harmonic transition-state theory on r2SCAN+rVV10//rev-vdW-DF2 predicts that the reaction Al(EtCp)(CH3)2* → Al(CH3)2* + (EtCp)* on Al/Ir-terminated IrAl(110) (remark: the same calculation in rev-vdW-DF2 missed its lab check on barriers) has a 200 °C forward rate constant, log10(k/s⁻¹) of 5.3, a 300 °C forward rate constant, log10(k/s⁻¹) of 6.8, a 400 °C forward rate constant, log10(k/s⁻¹) of 7.8, a log10 of the reverse rate coefficient in s⁻¹ per surface site at 300 °C, for unit coverages of the reacting species of 7.3 and a log10 of the reactive sticking coefficient at 300 °C of 0.0.
harmonic transition-state theory on r2SCAN+rVV10//rev-vdW-DF2 gives the reaction Al(CH3)F2* → Al(CH3)F* + F* on Al-terminated RuAl(100) (remark: the same calculation in rev-vdW-DF2 missed its lab check on barriers) a 200 °C forward rate constant, log10(k/s⁻¹) of 0.0, a 300 °C forward rate constant, log10(k/s⁻¹) of 2.4, a 400 °C forward rate constant, log10(k/s⁻¹) of 4.1, a log10 of the reverse rate coefficient in s⁻¹ per surface site at 300 °C, for unit coverages of the reacting species of 10.4 and a log10 of the reactive sticking coefficient at 300 °C of 0.0.
harmonic transition-state theory on optB88-vdW//rev-vdW-DF2 gives the reaction Ti(N(CH3)2)2Cl* + AlH(CH3)2Cl* → Ti(N(CH3)2)2(CH3)Cl* + AlH(CH3)Cl* on Al-terminated γ-TiAl(110) (remark: the same calculation in rev-vdW-DF2 missed its lab check on barriers; a bond is so stretched that an adsorbate may be little more than its pieces; a lower path, on which other bonds change too, may exist; the barrier may be far too high, as the path may not begin at the reactant's lowest pose) a log10 of the forward rate constant in site⁻¹ s⁻¹ at 200 °C and unit coverages of -2.6, a log10 of the forward rate constant in site⁻¹ s⁻¹ at 300 °C and unit coverages of 0.0 and a log10 of the forward rate constant in site⁻¹ s⁻¹ at 400 °C and unit coverages of 1.8.
harmonic transition-state theory on r2SCAN+rVV10//rev-vdW-DF2 gives the formation of MoO(NH₃)Cl₂* and Cl* from MoO(NH₃)Cl₃* on the Mo/N-terminated β-Mo₂N(001) slab (remark: the same calculation in rev-vdW-DF2 missed its lab check on barriers) a 200 °C forward rate constant, log10(k/s⁻¹) of 7.2, a 300 °C forward rate constant, log10(k/s⁻¹) of 8.2, a 400 °C forward rate constant, log10(k/s⁻¹) of 8.9 and a log10 of the reverse rate coefficient in s⁻¹ per surface site at 300 °C, for unit coverages of the reacting species of 8.1.
harmonic transition-state theory on RPBE//rev-vdW-DF2 predicts that the reaction cyclo[C(CHCH2)CCCHCH]* → cyclo[C(CHCH)CCCHCH]* + H* on Ru(10-15) has a 200 °C forward rate constant, log10(k/s⁻¹) of 3.5, a 300 °C forward rate constant, log10(k/s⁻¹) of 5.1, a 400 °C forward rate constant, log10(k/s⁻¹) of 6.2 and a log10 of the reverse rate coefficient in s⁻¹ per surface site at 300 °C, for unit coverages of the reacting species of 5.8.
harmonic transition-state theory on RPBE//rev-vdW-DF2 predicts that the reaction Mo(cyclo[CCHCHCHCH])(Cp)* → Mo(Cp)* + cyclo[CCHCHCHCH]* on Mo(111) has a 200 °C forward rate constant, log10(k/s⁻¹) of 4.3, a 300 °C forward rate constant, log10(k/s⁻¹) of 5.9, a 400 °C forward rate constant, log10(k/s⁻¹) of 7.0 and a log10 of the reverse rate coefficient in s⁻¹ per surface site at 300 °C, for unit coverages of the reacting species of -2.9.
harmonic transition-state theory on rev-vdW-DF2 gives the reaction Ti(N(CH3)2)(Cp)* → Ti(N(CH3)2)* + (Cp)* on Si-terminated C49-TiSi2(021) (axes a < c < b) (remark: this method missed its lab check on barriers) a 200 °C forward rate constant, log10(k/s⁻¹) of -0.4, a 300 °C forward rate constant, log10(k/s⁻¹) of 2.2, a 400 °C forward rate constant, log10(k/s⁻¹) of 4.1 and a log10 of the reverse rate coefficient in s⁻¹ per surface site at 300 °C, for unit coverages of the reacting species of 7.4.
harmonic transition-state theory on optB88-vdW//rev-vdW-DF2 predicts that the reaction Al(acac)Cl* → AlCl* + acac* on Al-terminated θ-CuAl2(001) (acac: acetylacetonate) (remark: the same calculation in rev-vdW-DF2 missed its lab check on barriers; the surface itself rearranges; DFT didn't follow the whole path) has a 200 °C forward rate constant, log10(k/s⁻¹) of 4.5, a 300 °C forward rate constant, log10(k/s⁻¹) of 5.9, a 400 °C forward rate constant, log10(k/s⁻¹) of 7.0 and a log10 of the reverse rate coefficient in s⁻¹ per surface site at 300 °C, for unit coverages of the reacting species of 11.4.